First-principles data

strontium hafnium tin sulfide (SrHfSnS5) (P21/m, no. 11) by r2SCAN -> ρ 4.74 g/cm3, E_coh per atom 4.72 eV/atom
Eu-Nb-V compound EuNb2V2 (P-3m1, no. 164) by r2SCAN -> ρ 6.45 g/cm3, ΔE vs. competing phases 140 meV/atom, E_coh per atom 4.78 eV/atom, density of states at the Fermi energy 1.16 per eV per atom